Simulation summary

With DFT-HSE06, we obtain for N substituting for C in Si4CGe3 [Pmm2] (1 in 4) (remark: doubtful: it includes the strain energy of another functional's geometry) a ΔE$_{sub}$ of -1.24 eV. With DFT-PBEsol, we obtain for As substituting for Te in Mg3Se2Te [Cc] (1 in 8) a ΔE$_{sub}$ of 2.06 eV. Calculations on substitutional Sb on the Ge site in monoclinic Na$_{2}$In$_{2}$GeSe$_{6}$ [Cc] (substituted fraction x = 1/4) with TM (remark: doubtful: it includes the strain energy of another functional's geometry) yield a ΔE$_{sub}$ of 1.41 eV. With DFT-PBEsol, we obtain for substitutional Se on the Sb site in orthorhombic GaAl$_{3}$N$_{2}$Sb$_{2}$ [Cmm2] (substituted fraction x = 1/8) a ΔE$_{sub}$ of -0.93 eV.